{"compound": "2H-AgNiO2", "space_group": "P63/mmc", "system": "Co substituting for Ag, 1 in 8", "method": "r²SCAN", "remark": "doubtful: the run may have ended in a false, metastable or unconverged electronic or spin state", "density of electronic states g(E) within roughly 0.4 eV on either side of the Fermi level [states/eV per atom]": 0.410, "degree of spin polarisation around E_F [%]": 57.86, "total magnetization of the cell [μ_B]": 11.11, "maximum site-projected spin moment [μ_B]": 2.012}
{"compound": "L21 TaCo2Al", "system": "point defect Si_Al, on 1 of 8 sublattice sites", "method": "HSE06", "density of electronic states g(E) within roughly 0.4 eV on either side of the Fermi level [states/eV per atom]": 0.138, "degree of spin polarisation around E_F [%]": 75.15, "total magnetization of the cell [μ_B]": 17, "maximum site-projected spin moment [μ_B]": 1.413}
{"compound": "La4Au3Ag", "space_group": "Pm", "system": "Hf substituting for La (site 4 of 4), 1 in 16", "method": "HSE06", "density of electronic states g(E) within roughly 0.4 eV on either side of the Fermi level [states/eV per atom]": 0.682}
{"compound": "Zr2Ti2CrN5", "space_group": "I4/mmm", "system": "neutral Cr vacancy, 50-atom cell", "method": "r2SCAN+rVV10", "density of electronic states g(E) within roughly 0.4 eV on either side of the Fermi level [states/eV per atom]": 0.325, "degree of spin polarisation around E_F [%]": -1.68, "total magnetization of the cell [μ_B]": 10.74, "maximum site-projected spin moment [μ_B]": 2.409}
{"compound": "hexagonal Zr3Nb2Ge3", "space_group": "P63/mcm", "system": "point defect Zr_Nb^{×}, 32-atom simulation cell", "method": "r²SCAN", "density of electronic states g(E) within roughly 0.4 eV on either side of the Fermi level [states/eV per atom]": 0.536}
{"compound": "tetragonal Cr2Pd9Sb", "space_group": "P4/mmm", "system": "point defect C_i^{×}, 24-atom simulation cell", "method": "AM05", "density of electronic states g(E) within roughly 0.4 eV on either side of the Fermi level [states/eV per atom]": 0.828, "degree of spin polarisation around E_F [%]": 54.53, "total magnetization of the cell [μ_B]": 13.6, "maximum site-projected spin moment [μ_B]": 3.185}
{"compound": "orthorhombic Pd7Ag5", "space_group": "Pmm2", "system": "point defect Li_Pd (site 1 of 5), on 1 of 21 sublattice sites", "method": "PBEsol", "density of electronic states g(E) within roughly 0.4 eV on either side of the Fermi level [states/eV per atom]": 0.750}
{"compound": "MgLa2Pt3Sn4", "space_group": "P-4m2", "system": "neutral Mg-on-Sn antisite (site 3 of 3), 30-atom cell", "method": "HSE06", "density of electronic states g(E) within roughly 0.4 eV on either side of the Fermi level [states/eV per atom]": 0.363}